[HSE12s] (101̄0) Y₆PdBi₂ surface (P6̄2m), slab thickness = 21.7 Å: work function = 2.94 eV
[LDA] MgPb4S4Se (Imm2), (100) surface, 6.1 Å film: work function = 4.25 eV
[HSE06] (100) Ta₈Pt surface (I4/mmm), slab thickness = 14.4 Å: work function = 3.91 eV
[PBEsol] (001) V₃WCr surface (C2/m), slab thickness = 17.5 Å: work function = 3.87 eV
[LDA] (110) SrAgO₂ surface (C2/m), slab thickness = 20.0 Å: work function = 5.68 eV
[MS1] (110) CaMgYZn surface (F4̄3m), slab thickness = 7.8 Å: work function = 3.34 eV
[BLYP] Ca₂Pt₂Cd, (010) thin film, ~9 Å thick, outermost Pt replaced by Pd: work function = 2.59 eV
[r²SCAN] MnFe2Ni3 (C2/m), (100) surface, 7.4 Å film: work function = 4.14 eV
[r²SCAN+SOC] (112̄0) HfTaB₄ surface (P6/mmm), slab thickness = 9.3 Å: work function = 4.86 eV
[PBEsol] HfZrCoAs, (100) thin film, around 10 Å in thickness, indices relative to the ordered structure's axes, outermost As exchanged for P: work function = 4.01 eV
[HSE06] (100) Ti₅Ge surface (Cmmm), slab thickness = 7.8 Å: work function = 3.78 eV
[r²SCAN+SOC] (110) TiPtAu surface (I4mm), slab thickness = 7.1 Å: work function = 4.78 eV
[HSE06] (100) Mn₂CoNi surface (I4̄m2), slab thickness = 7.0 Å (remark: doubtful): work function = 3.91 eV
[r²SCAN] (110) LiTaCoGa surface (F4̄3m), slab thickness = 4.1 Å: work function = 3.27 eV
[N12] (100) LaZrTe₃ surface (C2/m), slab thickness = 12.6 Å: work function = 3.52 eV
[r²SCAN] Zr4Ag3 (I4/mmm), (100) surface, 5.0 Å film: work function = 3.48 eV
[LDA] TlInSe (C2/m), (100) surface, 16.2 Å film: work function = 3.52 eV
[HSE06] (110) RhPtPd₂Ga₂ surface (Pmc2₁), slab thickness = 3.6 Å: work function = 4.83 eV
[r²SCAN] (110) BaZn surface (Pm3̄m), slab thickness = 5.6 Å: work function = 2.44 eV
[PBEsol] Ti₂Rh₃, (001) thin film, ~8 Å thick, outermost Rh replaced by Ir: work function = 4.80 eV
[PBEsol] Au3Ag2In (Pmmn), (100) surface, 9.6 Å film: work function = 4.87 eV
[HSE06] V3Ru4Zn (R-3m), (11-20) surface, 10.5 Å film: work function = 4.87 eV
[HSE06] (110) Ag₂In₃Sn₂ surface (C2/m), slab thickness = 8.4 Å: work function = 4.02 eV
[HSE06] NbZnGa (P4/nmm), (001) surface, 13.6 Å film (remark: doubtful): work function = 4.26 eV
[LDA] (110) NiAu₂ surface (I4/mmm), slab thickness = 10.0 Å: work function = 5.61 eV
[HSE06] Hf2CoN2 (I4/mmm), (001) surface, 17.4 Å film (remark: doubtful: the cells may be in different spin or electronic states, so their differences needn't come from the stated change): work function = 2.53 eV
[SOGGA] La6ZnIn (I4/mmm), (100) surface, 13.2 Å film: work function = 2.99 eV
[r²SCAN] (112̄0) Ag₂Cu₇ surface (P3̄1m), slab thickness = 9.1 Å: work function = 4.49 eV
[HSE06] (100) Au₃Ag₇ surface (C2/m), slab thickness = 7.9 Å: work function = 4.14 eV
[PBEsol] (110) ScTiNi₂ surface (P4/mmm), slab thickness = 8.5 Å: work function = 3.66 eV
[HISS] (110) Ba₅AuAg₄ surface (P4/mmm), slab thickness = 8.5 Å: work function = 2.42 eV
[HSE06] Zr3Pd2In (P4/mmm), (110) surface, 6.6 Å film: work function = 3.74 eV